DFT results

1. (100) silicon with a 2×1 dimer reconstruction and every dimer atom singly H-terminated, etch step (*Si)SiH3 → *SiH + SiH2(g) (SiH2 leaving; once the site has reacted with 2 H2), 1.18 nm² surface cell: r²SCAN+rVV10 (remark: may include the relief of strain in an etched pit) d(Si–H) of the new bond in the product 1.48 Å